First-principles data

At the PET-OMat-S (machine-learned potential) level, NaAlSi (sodium aluminum silicide) (space group P4/nmm) (+1% biaxial strain in the (001) plane) shows a softest optical mode frequency at q = 0 (negative if unstable) of 106.9 1/cm.
According to DFT (PBEsol), TaMoIr$_{2}$Co$_{4}$ intermetallic (space group Cmmm) has a formation energy of -0.25 eV/atom.